MnCoPdNi (Pmm2) | MACE-MPA-0 (machine-learned potential) | mean atomic volume: 12.9 Å³/atom
TaWCr2P4 (Amm2) | r²SCAN | mean atomic volume: 13.7 Å³/atom